Calculated properties

Crystal, Space group, System, Functional, Remark, Result
GaAl3P4, Amm2, -, HSE, -, calculated band-gap energy 2.29 eV
Pb₂FeNbO₆, "Fm3̄m, #225", "+2.4% uniaxial strain along [110], other dimensions held", PET-OMat-S (machine-learned potential), not the ground state, strain energy per atom 4.550 meV atom⁻¹; longitudinal stress in uniaxial tension (+) or compression (−) 3.292 GPa